formula & symmetry & case & method & density of electronic states g(E) within roughly 0.2 eV on either side of the Fermi level [states/eV per atom] \\
\hline
PbSiCSn & #160 & P = 4.5 GPa & rev-vdW-DF2 & 0.311 \\
trizinc diphosphide & #164 & - & r2SCAN meta-GGA & 0.147 \\